Calculated properties

According to PBEsol, Ni2Pd2Si [Cmmm] (1 + 1 superlattice) has a ΔHf of -0.3 eV/atom.

According to r2SCAN, Ti4GaCuZn6 [P2/m] (1 + 1 superlattice) has a ΔHf of -0.3 eV/atom.

According to HSE06, Sc3CuPt [P2/m] (1 + 1 superlattice) has a ΔHf of -0.7 eV/atom.

At the r2SCAN level, Pd5Sn [Cmmm] shows a ΔHf of -0.3 eV/atom.

At the r2SCAN level, ZnCoPd6 [P-6m2] (1 + 1 superlattice) (remark: doubtful: it includes the strain energy of another functional's geometry) shows a ΔHf of -0.1 eV/atom.

According to r2SCAN, A15 V3Ga (remark: doubtful) has a ΔHf of -0.2 eV/atom.

According to rev-vdW-DF2, SnGeS2 [Pmc21] (3 + 3 superlattice) has a ΔHf of -0.5 eV/atom.

At the r2SCAN level, CaCoAuSi2 [I-4m2] shows a ΔHf of -0.5 eV/atom.

At the PBEsol level, Ba2Sr2AgAuO4F2 [Cm] (2 + 2 superlattice) shows a ΔHf of -2.3 eV/atom.

According to PET-OMAD-S (machine-learned potential), LiAuS [Cmcm] has a ΔHf of -0.6 eV/atom.

At the r2SCAN level, AuAlS2 [P3m1] shows a ΔHf of -0.7 eV/atom.

At the PET-OMAD-S (machine-learned potential) level, HfNbCS [P-6m2] shows a ΔHf of -1.2 eV/atom.

According to r2SCAN, TaVIr2 [P4/mmm] (2 + 2 superlattice) has a ΔHf of -0.6 eV/atom.

According to PET-OMAD-S (machine-learned potential), A15 V3Pt [Pm-3n] has a ΔHf of -0.5 eV/atom.

According to mBEEF, MnFeNi4Si2 [P4/mmm] (remark: doubtful: it includes the strain energy of another functional's geometry) has a ΔHf of -0.4 eV/atom.

According to AM05, VCrW6 [Pmmm] (1 + 1 superlattice) (remark: doubtful: it includes the strain energy of another functional's geometry) has a ΔHf of 0.0 eV/atom.

At the SevenNet-0 (machine-learned potential) level, AlGaTe2 [P4/nmm] (2 + 2 superlattice) (remark: doubtful: it relaxed to a cell whose proportions differ from the given one's by over 8%) shows a ΔHf of -0.2 eV/atom.

According to PET-OMAD-S (machine-learned potential), Ca2Pt2Cd [Immm] has a ΔHf of -0.8 eV/atom.

At the r2SCAN level, TaMo4 [I4/m] shows a ΔHf of -0.1 eV/atom.

At the r²SCAN+D4 level, Na2Cu2BrClI2 [P3m1] (2 + 2 superlattice) (remark: doubtful: it includes the strain energy of another functional's geometry) shows a ΔHf of -1.1 eV/atom.

According to TPSS, GaInSeS [P3m1] (remark: doubtful: it includes the strain energy of another functional's geometry) has a ΔHf of -0.5 eV/atom.

According to r2SCAN, Ru2BC [P-6m2] (4 + 4 superlattice) has a ΔHf of 0.1 eV/atom.

According to OFR2, MoWB2O8 [P-4] (1 + 1 superlattice) (remark: doubtful: the cell isn't fully relaxed) has a ΔHf of -1.9 eV/atom.

At the PBEsol level, Ca4LaLuGe2N2 [P4/mmm] (2 + 2 superlattice) shows a ΔHf of -1.0 eV/atom.

At the LDA level, YZrCoNiAl [Pmm2] (1 + 1 superlattice) (remark: doubtful: it includes the strain energy of another functional's geometry) shows a ΔHf of -0.5 eV/atom.

At the HSE06 level, Hf2CuPd [Pmm2] (3 + 3 superlattice) shows a ΔHf of -0.5 eV/atom.

According to PET-MAD-S 1.6 (machine-learned potential), Zr2SiGe [Pmc21] (1 + 1 superlattice) has a ΔHf of -0.9 eV/atom.

According to PBEsol, BaLa2Fe [R3m] has a ΔHf of 0.2 eV/atom.

At the PBEsol level, CoPdGe2 [P2_1/c] (2 + 2 superlattice) shows a ΔHf of -0.4 eV/atom.

At the HSE06 level, Sc2AlGaN4 [Pm] (1 + 1 superlattice) (remark: doubtful: it includes the strain energy of another functional's geometry) shows a ΔHf of -1.4 eV/atom.

According to PBEsol, MgTiO3 [Cmcm] has a ΔHf of -2.9 eV/atom. Measurements on MgTiO3 (trigonal, R-3) find a formation enthalpy of -1572.6 kJ/mol, or -3.2598 eV/atom (298 K).

According to SevenNet-0 (machine-learned potential), Cu6InSn [P-6m2] (1 + 1 superlattice) has a ΔHf of 0.0 eV/atom.